Computed values

ordered Ba₀.₇₅Sr₀.₂₅Te (space group Pm-3m) | HSE06+D3 | magnetic moment 0.0 Bohr magnetons per atom
(100) CuPtO₂ surface (space group Pmmm) | RPBE | E_ads of CO (RPBE) -0.42 eV | E_ads of COOH (RPBE) -0.34 eV | ΔE_CO* − ΔE_COOH* calculated with RPBE -0.08 eV